| Formula | Symmetry | System | Method | Electronic DOS in a window of about ±0.2 eV centered on the Fermi energy [states/eV per atom] |
|---|---|---|---|---|
| TaTi3C2 | Pm | constrained to the HfTi3C2 lattice | N12 | 0.746 |